We ran r2SCAN meta-GGA on lithiated spinel LiVO₂ and found that its volume is 8.7 Å³ per atom.
We ran HSE06 hybrid DFT on CuZn₃InS₅ (space group P1) and found that its computed direct gap Eg^dir is 2.18 eV.
When a (110)-oriented pseudobrookite magnesium dititanate surface is calculated with r2SCAN meta-GGA, the γ_surf is 0.88 J m-2.
We ran r2SCAN+U on PtWO₄ (space group P1̄) and found that its magnetic moment per atom is 0.00 μB per atom.